DFT results

HSE06-D3(BJ)//r2SCAN+rVV10 predicts that the reaction SiH2Cl* → SiHCl* + H* (decomposition of an adsorbed fragment; the group's H moves to a surface Ge atom that is three or more bonds from its site, and its Si atom bonds to a surface Ge atom that is two bonds from its site) at the two atoms of one dimer (Ge-SiH2Cl and Ge-Cl) on otherwise clean Ge(001)-2×1, strained by −1.5% in its plane (2.48 nm² cell) (remark: not checked against measurements; the reference surface relaxed to a lower form; the surface rearranged as it relaxed) has a ΔEr to the product at the lowest-energy site found of -0.19 eV.